According to HSE06 + spin-orbit coupling, the interface of GaSb with In0.8125Ga0.1875P0.3125Sb0.6875, pseudomorphic on GaSb(001) has a barrier height for electrons going from GaSb to In0.8125Ga0.1875P0.3125Sb0.6875 of -0.300 eV and a calculated Eg(In0.8125Ga0.1875P0.3125Sb0.6875) of 0.335 eV.
At the r2SCAN level, orthorhombic tantala (Ta2O5) (No. 59) shows a square root of the per-axis mean-square displacement (MSD) of Ta at 298 K of 0.058 Å and a square root of the per-axis mean-square displacement (MSD) of O at 298 K of 0.090 Å.
At the HSE06 + spin-orbit coupling level, monoclinic thallium zirconium sulfide (Tl2ZrS3) (No. 11) shows a Seebeck coefficient S of the undoped material in its most conductive direction at 600 K of 888 μV K⁻¹, a Seebeck coeff. (intrinsic, 2nd most conductive direction, 600 K) of -628 μV K⁻¹ and a thermopower S at 600 K (undoped, direction of third-highest electrical conductivity) of -4 μV K⁻¹.
At the r2SCAN+rVV10 level, TiN(001) on a rutile-type TiO2(110) substrate (remark: this method failed a lab check: a work of adhesion's change between two substrates) shows an interfacial work of separation of 1.20 J/m2, a work of adhesion (limited to the metal's work of cohesion) of 1.20 J/m2 and a θc of 109 °.
At the r2SCAN + spin-orbit coupling level, rhombohedral EuMg(CO3)2 (No. 148) shows a magnetocrystalline anisotropy constant of 0.074 MJ/m³ and a magneto-crystalline anisotropy energy E_MCA of 0.053 meV per magnetic atom.
At the r2SCAN level, monoclinic La3AsO3 (No. 12) shows an electron polaron mass of 2.0 m_0.
At the r2SCAN level, Ce3Sn7 (Cmmm) shows a mean net atomic charge of Ce from Bader analysis of 1.31 e and a mean net atomic charge of Sn from Bader analysis of -0.56 e.
According to r2SCAN, ZrTi2Cu (Immm) has a ρλ along the worst axis of 15.4 ×10⁻¹⁶ Ω m² and a charge-current spin polarization Pj of 1 %.
At the r2SCAN+U level, cubic Ca3Mo2Si3O12 (No. 230) (at 600 K) shows a median free path of the heat carriers of 21 nm, a median speed of heat-carrying phonons of 3.9 km/s and a τ_median of heat-conducting phonons of 4.0 ps.
According to r2SCAN, the Co/GaN(000-1) interface has an interface energy E_int of 2.29 J/m2.
According to a dielectric-dependent hybrid + spin-orbit coupling, LaLuO3/Ba0.5Pb0.5HfO3 on BaSnO3(001) (remark: the hole barrier from the first layer into the second missed its lab check) has a barrier height for holes going from LaLuO3 to Ba0.5Pb0.5HfO3 of -0.193 eV.
At the HSE06 + spin-orbit coupling level, electrons in Sr4BiAsO (I4mm) shows a 300 K Seebeck coefficient when doped to 1e+18 carriers per cubic centimeter of -346 μV K⁻¹, a 300 K Seebeck coefficient when doped to 1e+19 carriers per cubic centimeter of -164 μV K⁻¹ and a 300 K Seebeck coefficient when doped to 1e+20 carriers per cubic centimeter of -55 μV K⁻¹.
At the r2SCAN with HSE06 band edges level, Cd at the Ag position in monoclinic silver(I) fluorosulfate (AgSO3F) (No. 4) (site 2a at 0.21 0.53 0.22, in the growth that favours it most) shows a defect formation energy ΔHD,q (q = +1, EF = EV) of -0.86 eV.
According to r2SCAN with HSE06 band edges, a Ta-site vacancy in alpha-bismuth tantalate has a triple donor level (2+/3+) above Ev of 1.27 eV and a triple donor level (2+/3+) below Ec of 3.18 eV.
At the r2SCAN+rVV10 shifted to the HSE06 gap level, PuS2Cl2 (C2/m) shows a calculated absorption threshold measured from the band-gap energy of 0.18 eV and a direct absorption coefficient at 589 nm of 24 per μm.
At the HSE06 level, Nb at the Sn position in chalcopyrite-type zinc tin antimonide shows an acceptor ionization energy (-/0) of 0.21 eV and an acceptor level (-/0) below Ec of 0.36 eV.